{"formula": "In₄SiCS₂", "sg": "I4̄2m", "xc": "r2SCAN meta-GGA", "polycrystalline transverse sound velocity [km/s]": 2.546, "θ_D from the mean sound velocity [K]": 294.4}